DFT results

With LDA, we obtain for polar orthorhombic (Pca21) HfO2 with Sr on 6.25% of the cation sites and compensating vacancies on 3.12% of the O sites (clamped to the polar phase's (001) plane at 0% biaxial strain, in its own lowest orientation, one quasi-random Hf30Sr2O62 cell) (remark: not checked against measurements) an energy relative to the polar orthorhombic Pca2_1 film of 0.0 meV per formula unit.
With rev-vdW-DF2, we obtain for the band of the torsion of OH bonded to Si (one mode per cell) at the reacting site after the step B-O-H* + HfCl4 → B-O-HfCl3* + HCl (earlier: BCl3 binds at O-H and loses Cl as HCl, then H2O replaces the grafted group's Cl with OH, releasing HCl (twice)) on hydroxylated α-cristobalite SiO2(101) (single silanols, 4.9 OH/nm²) (cell area 1.6 nm²) (remark: not checked against measurements; the product may have lower forms) a per-cell infrared absorption intensity for light polarized normal to the surface of 25 km/mol.
With PBEsol on HSE06 geometries, we obtain for Nb incorporated on the Ga sublattice (Nb_Ga) in β-gallia (charge +1, spin 1/2, on the Ga site with 6 O at a mean 2.00 Å, about Cs symmetry, nucleus: Nb with 6 O at 1.97 to 2.14 Å, part of the defect and with the most spin) (remark: transition-metal guests' couplings missed their lab check; much of the isotropic part may be the PAW potential's error; the PAW potential put a test molecule's isotropic part far off; the orbital term is left out, and may be large) an isotropic HFCC of niobium-93 of -7.91 MHz.
With r2SCAN molecular dynamics, we obtain for one impact of a neutral 5 eV Cl atom on Cl/Si(100)-(2×1) (two Cl per dimer, one on each atom) (incident along the surface normal, on a trajectory passing 1.91 Å from the Si atom 1.2 Å below the top and 0.14 Å from the Si atom 2.5 Å below the top, substrate at 0 K, depth measured down from the topmost host atom, negative above it) (remark: one trajectory, not a mean) a ΔE_pot(t = 299.7 fs) of 1.78 eV.
With r2SCAN, we obtain for an O vacancy (charge +1; the missing O was bonded to 1 In and 2 Ga; nearest metals In at 2.1 Å, Ga at 2.2 Å, Ga at 2.4 Å, Ga at 2.8 Å and Ga at 2.8 Å) in amorphous In-Ga oxide (In:Ga = 1:5) (remark: not checked against measurements; a learned potential made the glass; this form is never the stable one in HSE06) an rms width of the whole ESR spectrum from In, Ga and H hyperfine coupling of 690.6 mT, a residual In, Ga and H hyperfine-induced ESR width without the dominant nucleus (SD of the full spectrum about its centre) of 8.0 mT and a participation ratio P of the spin distribution (~180-atom cell, whole cell = 1) of 0.023.
Calculations on a N interstitial (N_i) in bixbyite indium sesquioxide (total spin moment of 1 μB in the +2 charge state and 2 μB in the +1 charge state) with HISS (remark: one vibration describes it poorly; the carrier changes its orbital on the way; the host also self-traps holes; from an extrapolated curve; such barriers missed their lab check, and real ones can be far lower) yield a classical h⁺ capture barrier (CCD curve crossing, q_initial = +1) of 0.14 eV and a hole capture barrier from Marcus theory (initial charge state +1) of 0.05 eV.
Calculations on an O atom (bonded to 3 In and 1 Ga; 2.73 Å from the defect) at two interstitial H from a split H2 (charge 0; as one H on metal and a hydroxyl; the metals nearest to either H are In at 1.9 Å, In at 2.4 Å, Ga at 2.4 Å, In at 2.5 Å and In at 2.9 Å) in amorphous In-Ga mixed oxide with a molar In-to-Ga ratio of 3:1 with r2SCAN (remark: not checked against measurements; a learned potential made the glass; with the core hole its sign may differ) yield an initial-state O 1s core-level shift (CLS) from the mean O binding energy in the defect-free film of 0.33 eV and a defect-induced initial-state shift in the O 1s binding energy of the same atom of 0.33 eV.
Calculations on a C atom (in C4H10Al; bonded to 3 H and C, and to Cu of the surface; one of 2 alike) of reacted AlEt3 (split into C4H10Al (on Cu and O) and C2H5O (with O from the slab, with no bond to the surface)) on bare Cu2O(111) (coverage 0.81 per nm²) with HSE06 ΔSCF on r2SCAN+rVV10 geometries (remark: its lab check passed, but had no case like this; another termination may be more stable; the surface is metastable, as it has a lower form; other products may be lower) yield an EB(C 1s) (adsorbate-free surface E_vac = 0, calibrated to one experimental line) of 290.51 eV.
Calculations on an N atom (in C4H10NSi; bonded to 2 C and Si) of reacted SiMe2(NMe2)2 (split into C4H10NSi (on Ti), 2 × H (on Ti) and C2H6N (on Ti)) on Ti(0001) (clean surface) (θ = 0.84 nm⁻²) with r2SCAN ΔSCF on r2SCAN+rVV10 geometries (remark: its lab check passed, but had no case like this; other products may be lower; the hole is probably overscreened in this small cell) yield a N 1s binding energy (referenced to the Fermi level, calibrated to one measured line) of 398.87 eV.
Calculations on an Nb atom dissolved interstitially in amorphous TaN (relaxed from the largest voids, site-averaged) with RPBE on r2SCAN geometries (remark: the same calculation in r2SCAN missed its lab check; a learned potential made the glass; other atoms move most in some hops; an estimate, as the glass settled further at some sites; single hops understate the barrier to diffusion) yield a saddle-point energy of the lowest-barrier hop relative to bulk Nb of 2.56 eV.
Calculations on an O atom (bonded to 2 In and 1 Ga; 2.89 Å from the defect) at interstitial H (charge -1; as a hydroxyl; nearest metals Ga at 2.5 Å, In at 2.6 Å, In at 2.7 Å, Ga at 2.8 Å and In at 3.5 Å) in amorphous In-Ga oxide (In:Ga = 2:1) with LAK on r2SCAN geometries (remark: such values missed their lab check; a learned potential made the glass; it may ionize in a larger cell; metals trap two of the electrons, and in HSE06 such forms are almost never as stable as charge +1) yield a NQCC C_Q for ¹⁷O of 5.50 MHz.
Calculations on a C atom (bonded to 3 H and Si; one of 3 alike) of intact adsorbed SiMe3(OMe) on clean monoclinic HfO2(-111) surface (θ = 0.76 nm⁻²) with r2SCAN ΔSCF on r2SCAN+rVV10 geometries (remark: not checked against measurements) yield a core-level C 1s binding-energy shift relative to C bonded to 3 H and Si in gaseous SiMe3(OMe) of 0.36 eV, an initial-state part of the C 1s shift (relative to C bonded to 3 H and Si in gaseous SiMe3(OMe)) of 1.20 eV and a final-state (screening) part of the C 1s shift (relative to C bonded to 3 H and Si in gaseous SiMe3(OMe)) of -0.84 eV.
With HSE06, we obtain for Sc incorporated on the B sublattice (Sc_B) in zinc-blende boron arsenide (total spin moment of 1 μB in the +1 charge state and 0 μB in the 0 charge state) (remark: it has rearranged away from the named sites; such values missed their lab check) an effective vibrational energy ħΩ of the charge +1 state along the +1/0 configuration coordinate of 17 meV, an E(q = 0, Req of q = +1) − E(q = 0, Req of q = 0) of 0.41 eV, a Huang–Rhys factor for lattice relaxation after the charge-state change +1 → 0, evaluated in charge state 0 of 22, an effective vibrational energy ħΩ of the charge 0 state along the +1/0 configuration coordinate of 18 meV and an emission FWHM at 0 K for electron capture in charge state +1 of 0.09 eV.
With RPBE, we obtain for Ga diffusion along the Σ11 (113)[1-10] symmetric tilt grain boundary in fcc Cu (remark: the same calculation in r2SCAN missed its lab check) a Q = E_f + Em along [1-10] (E_f = 0 if no defect must form) of 1.08 eV, a Q = E_f + Em along [33-2] (E_f = 0 if no defect must form) of 1.49 eV, a change in diffusion activation energy from bulk to boundary (direction of lowest activation energy) of -0.53 eV and a ΔQ + E_seg for the direction of lowest activation energy, with ΔQ = Qgb − Q_bulk of -0.61 eV.
With RPBE, we obtain for interfacial Br in the Cu(111)/Si3N4(0001) coincidence interface (beta polymorph of Si3N4) (one impurity atom per 0.50 nm², near-coincidence match of 9:1 surface cells, in-plane rotation 0°, misfit accommodated by straining Si3N4 -0.3% and -0.3%) (remark: the same calculation in r2SCAN missed its lab check; an idealized interface, with no sites tried inside the Si3N4; the conductor would break within itself first; the fracture surfaces are metastable) a Rice-Wang embrittlement energy per solute atom, signed negative for embrittlers and positive for cohesion enhancers, solute ending up on the Cu fracture surface of -2.79 eV.
With harmonic transition-state theory on r2SCAN+rVV10//rev-vdW-DF2, we obtain for the reaction CH3N* → CH2N* + H* on Al-terminated NiAl(100) (remark: the same calculation in rev-vdW-DF2 missed its lab check on barriers) a decadic logarithm of the forward rate coefficient in s⁻¹ at 200 °C of 11.1, a decadic logarithm of the forward rate coefficient in s⁻¹ at 300 °C of 11.4, a decadic logarithm of the forward rate coefficient in s⁻¹ at 400 °C of 11.6 and a log10(k_rev/s⁻¹) at 300 °C, per site at unit coverages of 9.4.